Calculated properties

1. Y$_{4}$Ge$_{3}$ [I-43d], (310) face: DFT-r2SCAN specific surface energy 1.34 J/m2
2. C15 Pt$_{2}$Pr: DFT-r2SCAN (remark: 4f moments left out) net spin moment 0.00 μ_B/atom